First-principles data

## low-cristobalite SiO2 (101) facet terminated by single silanols at 4.9/nm², C atom (in C13H17O4Zr; bonded to 3 C and Zr) of the adsorbed product of the step O-Zr(MeCp)2(OMe)* + O3 → O-Zr(MeCp)(OMe)(MeCpO3)* (earlier: Zr(MeCp)2Me(OMe) binds at O-H and loses Me as CH4), surface concentration Γ = 0.61 nm⁻²
HSE06 ΔSCF on r2SCAN+rVV10 geometries results
remark: not checked against measurements; the product may have lower forms
core-level C 1s binding-energy shift (relative to C bonded to 3 C and Zr in gaseous Zr(MeCp)2Me(OMe)): 0.93 eV

## clean surface of HfO2 in the amorphous phase, C atom (in C2H5O; bonded to 2 H, O and C) of reacted EtOH (split into C2H5O (on Hf) and H (on O)), surface concentration Γ = 0.84 nm⁻²
r2SCAN ΔSCF on r2SCAN+rVV10 geometries results
remark: not checked against measurements; one small patch, and a learned potential made the glass; other products may be lower
core-level C 1s binding-energy shift relative to C bonded to 2 H, O and C in gaseous EtOH: -0.70 eV
initial-state part of the C 1s shift (relative to C bonded to 2 H, O and C in gaseous EtOH): 0.72 eV
final-state (screening) part of the C 1s shift (relative to C bonded to 2 H, O and C in gaseous EtOH): -1.42 eV